Simulation summary

Ba3ScNp2O9 (Cm)
functional: r²SCAN shifted to the HSE06 gap
RI at 589 nm (vibration direction 14° from a): 2.07
refractive index along the b axis at 589 nm: 2.08
589 nm refractive index for polarization 15° off the c-axis: 2.10

InRhRuHf (F-43m, #216)
functional: r2SCAN
minimum Hf–Rh interatomic distance: 2.78 Å
minimum Ru–In interatomic distance: 2.78 Å